Calculated properties

clean AlN(000-1) surface with aluminum adatoms in a (2×2) arrangement, reaction GaCl3(g) → GaCl2* + Cl* (dissociative adsorption; GaCl2 goes to the N rest atom and Cl to the Al adatom) at an adatom and the nearest rest atom (bare Al and bare N), in-plane supercell area 1.00 nm²
functional: r²SCAN+rVV10
remark: this method missed its lab check on barriers; other bonds change too
reverse barrier: 0.19 eV

a Si dangling bond (backed by two Si and one Ge) near the interface of SiO2 on Si0.75Ge0.25(110) strained to Si, 0.8 Å into the Si0.75Ge0.25 from interface 2, total charge 0, reaction: Si• + H2O → Si-OH + H
functional: HISS
remark: one path at one site in one model; the bonds that change differ from those named; the released atom ends up bonded, not free; an end point may not be fully relaxed; not checked against measurements
reverse barrier: 0.53 eV

hydroxylated monoclinic HfO2(-111), with 2.3 terminal OH and 2.3 bridging OH per nm², reaction O-H* + SiMe2(NMe2)2 → O-SiMe2(NMe2)* + HNMe2 (first ligand exchange), 1.31 nm² cell
functional: RPBE//r²SCAN+rVV10
remark: r2SCAN+rVV10 missed its lab check on barriers; a higher saddle may lie on the way; a lower path may exist; other bonds change too; the barrier may be largely the molecule's release from another site
reverse barrier (largest rise from a minimum to a saddle): 1.48 eV

Si(100)-(2×1), with one Cl on each dimer atom, etch step (*O)2(*SiCl)SiCl + Cl(g) → (*O)(*SiCl)SiCl2 + *O• (Cl• breaking the Si-O back bond, from the Si side; O inserted in two of its back bonds), 1.18 nm² cell
functional: HSE06-D3(BJ)//r²SCAN+rVV10 with a ωB97M-V cluster correction
remark: r2SCAN+rVV10 missed its lab check on barriers; a lower path may exist; any barrier to the etchant's arrival is left out; its electronic state is in doubt; other bonds change too; semilocal DFT tends to lower or remove radicals' barriers; the saddle covers only a later part of the step; the saddle covers only part of the step
reverse barrier: 1.42 eV